DFT results

DFT (PBEsol) gives Ca2Cu3AlPb4 (P-4m2) a density of states within about 0.2 eV of the Fermi energy of 0.340 states/eV per atom.
DFT (r2SCAN) gives Ti2RuC (P63/mmc) a calculated band gap Eg of 0.0 eV.
DFT (PBEsol) predicts that TbMnSb2 (P4/nmm) ((001) biaxial strain, ε = +1.2%) has a strain perpendicular to the (001) plane of -1.081 %.
hybrid DFT (HSE06) gives Cs2InCrCl6 (Fm-3m) (lattice parameters set to Cs2InCrBr6 values) a calculated band gap Eg of 3.1 eV.
r2SCAN+rVV10 predicts that Mg3NiO4 (Cmmm) has a directionally averaged hole effective mass (harmonic mean) of 2.381 m0 and a maximum local spin moment of 1.674 Bohr magnetons.
SevenNet-0 (machine-learned potential) predicts that Ca2Ru2O7 (Fd-3m) has a cell volume per atom of 12 Å³/atom.
hybrid DFT (HSE06) predicts that Ta2AlC MAX phase (at 10 gigapascals) has a density of states within about 0.2 eV of the Fermi energy of 0.261 states/eV per atom.
DFT (r2SCAN) predicts that ordered CaNiSi0.75Ge0.25 (R3) ((0001) biaxial strain, ε = +4.5%) has a calculated band gap Eg of 0.0 eV.
DFT (r2SCAN) gives Ni5Al2In (Cmmm) a cell volume per atom of 12 Å³/atom.
evGW0@r2SCAN predicts that silver tetrachloroaurate (C2/m) (uniaxially strained by +4.5% along [001], zero transverse strain) has a calculated minimum vertical band gap of 3.685 eV.
DFT (LDA) gives Fe2In (P-3m1) (on the lattice of Fe2Al) a net spin moment of 1.3 μB/atom.
HISS predicts that Mg3LuAl2N3O3 (C2/m) has a calculated band gap Eg of 5.0 eV.